{"formula": "Mo3Al", "sg": "Pm-3n", "case": "Mo on Al's site paired with one Al vacancy", "xc": "PBEsol + transition-state theory with r2SCAN vibrations", "remark": "the same calculation in r2SCAN missed its lab check on diffusion in compounds", "log10(D_defect / cm² s⁻¹) at 300 °C": -33.1}
{"formula": "N-covered NiAl(110) at a coverage of 17.3 N atoms/nm², starting from the clean surface", "case": "0.92 nm² surface cell", "xc": "RPBE//r2SCAN+rVV10", "remark": "a rebuilt layer, which a real surface needn't reach; r2SCAN+rVV10 missed its lab check on level shifts", "work function [eV]": 4.56, "Δφ vs. the unmodified surface [eV]": -0.06}